Calculated properties

Task: estimate the PET-OMAD-S+D3(BJ) (machine-learned potential) result for Br6K5Rb (space group Cm, #8).
Answer: volume 34 Å³/atom

Task: estimate the PBEsol+SOC result for CuGaPt2Sr (space group I-4m2, #119).
Answer: volume 19 Å³/atom

Q: What does r²SCAN give for BGa2P3 (space group Cm, #8)?
A: The volume is 17 Å³/atom.

Task: estimate the r²SCAN result for GeNbTa4 (space group Amm2, #38).
Answer: volume 17 Å³/atom

Task: estimate the HSE result for BaNaO12Sr3Ta3 (space group R-3m, #166).
Answer: volume 14 Å³/atom

Task: estimate the MACE-MPA-0 (machine-learned potential) result for LaSe2 (lanthanum diselenide) (space group P21/c, #14).
Answer: volume 26 Å³/atom

Q: What does GGA-PBEsol give for AgCdCuGeSe2Te2 (space group P1, #1)?
A: The volume is 27 Å³/atom.

Q: What does r²SCAN give for Li2HfZr3N6 (space group Cm)?
A: The volume is 12 Å³/atom.